First-principles data

diamond cubic Si [Fd3̄m], Zn_Si–Sb_Si center, charge 0, spin 1/2, about Cs symmetry, nucleus: Si with 4 Si at 2.36 to 2.37 Å, 3.81 Å from the atom with the most spin, mean of 2 alike by DD-PBE0 on HSE06 geometries (remark: probably depends on the cell's size) → site spin magnetisation (Voronoi-cell integration) 0.027 electrons
α-quartz SiO2 [P3221], interstitial N, charge 0, spin 1/2, about C1 symmetry, nucleus: Si with 4 O at 1.61 Å, 4.23 Å from the atom with the most spin by r2SCAN on HSE06 geometries → site spin magnetisation (Voronoi-cell integration) 0.000 electrons